Computed values

Interstitial Be at the perfect 60° dislocation in Si [Fd-3m] (Burgers vector 1/2⟨110⟩, line along ⟨110⟩, glide plane (111), core structure: glide set, with a 5/7 ring and its core atoms paired along the line, one defect per 15.4 Å of line) was studied in r²SCAN, where its nearest-neighbor distance of Be at the dislocation core, charge state 0 equals 2.17 Å, its Löwdin atomic charge of Be at the dislocation core (defect charge state 0) equals 1.35 e, its distance from the dislocation core center to the most stable site, q = 0 equals 0.6 Å and its excess Voronoi cell volume in the defect-free core at its preferred segregation site (charge state 0) equals 0.4 %.